Formula & Symmetry & Case & Theory & Ionization energy [eV] \\
\hline
K$_3$PtO$_4$ & C2/m & (11-1)-oriented surface & r²SCAN & 3.09 \\
Be2GaGeSiN5 & P21 & (101) surface & r²SCAN & 6.26 \\
CuBe$_2$P$_2$N$_5$ & Cmc2$_1$ & (100)-oriented surface & r2SCAN+rVV10 & 4.62 \\
double perovskite lanthanum magnesium titanate & - & (010)-oriented surface & r²SCAN & 5.97 \\
Nb5VO15 & P-1 & (100) surface & r²SCAN & 6.62 \\
Sc$_4$Zr$_9$S$_{24}$ & C2/m & (001)-oriented surface & r²SCAN & 6.17 \\
In$_2$W$_2$O$_7$ & P2$_1$/c & (010)-oriented surface & r2SCAN+U+rVV10 & 4.91 \\
BeAl$_2$C$_2$ & P-4m2 & (100)-oriented surface & r²SCAN & 4.55 \\